Simulation summary

r2SCAN meta-GGA predicts that Sc4BiP2 in Cmcm has an electrons per atom (filled shells, Sc 3d) of 1.9, a band centre from the Fermi level (filled shells, Sc 3d) of -2.21 eV, an electrons per atom (filled shells, Bi 6s) of 1.7, a band centre from the Fermi level (filled shells, Bi 6s) of -11.31 eV, an electrons per atom (filled shells, Bi 6p) of 4.0 and a band centre from the Fermi level (filled shells, Bi 6p) of -2.84 eV.
r2SCAN meta-GGA gives Ca2GaSi3 in Fmmm a formation energy of -0.4 eV/atom.
r2SCAN meta-GGA gives Cu2 S3 Si1 Te1 Zn1 in Cm a mean Bader basin volume (Cu) of 14.2 Å³, a mean Bader basin volume (Zn) of 14.0 Å³, a mean Bader basin volume (Si) of 8.6 Å³, a mean Bader basin volume (Te) of 33.2 Å³ and a mean Bader basin volume (S) of 24.8 Å³.
r2SCAN meta-GGA predicts that In2 P4 Sn1 Zn1 in I-42m has a gap slope with pressure of 69.9 meV/GPa, a calculated gap slope with log volume of -4.94 eV, a calculated least direct gap slope with log volume of -4.94 eV and a hydrostatic bulk modulus of 70.6 GPa.
r2SCAN meta-GGA predicts that Al3Ge in Pm-3m has an interband ε2 (0.5 eV) of 43, an interband ε2 (0.75 eV) of 73, an interband ε2 (1 eV) of 49, an interband ε2 (1.25 eV) of 56, an interband ε2 (1.5 eV) of 66 and an interband ε2 (2 eV) of 19.
r²SCAN+rVV10 predicts that Br8 Ce1 Li2 Pb1 in P-1 has an energy above hull of 42 meV/atom, a cohesive energy of 3.41 eV/atom, a density of 4.40 g/cm³ and a formation energy with spin-orbit coupling of -1.510 eV/atom.
r2SCAN meta-GGA gives Cu1 Rh1 Ti4 in P4/mmm a permittivity at 633 nm (ε1) of 0.05 and a permittivity at 633 nm (ε2) of 32.
r2SCAN meta-GGA predicts that Ge4 Pd3 Rh1 Sr2 in P-4m2 has a states at the Fermi level of 0.55 per eV per atom.